First-principles data

Task: estimate the GGA-PBEsol result for polar o-Hf₀.₅Zr₀.₅O₂ with 3.12% of the cations replaced by Ca and 1.56% of the O sites left vacant as compensation ((111) film with ε_xx = ε_yy = -3% in the film plane, one Zr₁₆Hf₁₅CaO₆₃ SQS supercell, all polar units switched together via the tetragonal phase) (remark: the same calculation in r2SCAN+rVV10 missed its lab check; real films switch at far lower fields).
Answer: ideal coercive field from the steepest point of the switching energy profile, forward 10.4 MV/cm and homogeneous-switching coercive field from the path's steepest slope, backward 8.3 MV/cm

Q: What does GGA-PBEsol give for Hf₀.₅Zr₀.₅O₂ in the polar orthorhombic Pca2_1 phase ((111) film, 0% biaxial strain, Hf₁₆Zr₁₆O₆₄ SQS cell, homogeneous polarization switching via Pbcm with O crossing the cation planes) (remark: the same calculation in r2SCAN+rVV10 missed its lab check; real films switch at far lower fields)?
A: The ideal coercive field from the steepest point of the switching energy profile, forward is 16.2 MV/cm and the homogeneous-switching coercive field from the path's steepest slope, backward is 16.3 MV/cm.

Q: What does r²SCAN+rVV10 give for Zn and Hf co-doped wurtzite GaN (25% and 25% of cation sites, respectively) (0 GPa, one Ga₂₄Zn₁₂Hf₁₂N₄₈ quasirandom supercell, spatially uniform +P to −P switching through P6_3/mmc) (remark: this method missed its lab check; real films switch at far lower fields)?
A: The ideal coercive field from the steepest point of the switching energy profile, forward is 17.3 MV/cm and the homogeneous-switching coercive field from the path's steepest slope, backward is 18.3 MV/cm.

Task: estimate the LDA result for polar o-Hf₀.₅Zr₀.₅O₂ with 6.25% of the cations replaced by Ga and 1.56% of the O sites left vacant as compensation ((001) film with ε_xx = ε_yy = +1% in the film plane, one Hf₁₅Zr₁₅Ga₂O₆₃ SQS supercell, all polar units switched together via the tetragonal phase) (remark: the same calculation in r2SCAN+rVV10 missed its lab check; the tetragonal structure is distorted; real films switch at far lower fields).
Answer: ideal coercive field from the steepest point of the switching energy profile, forward 7.3 MV/cm and homogeneous-switching coercive field from the path's steepest slope, backward 4.9 MV/cm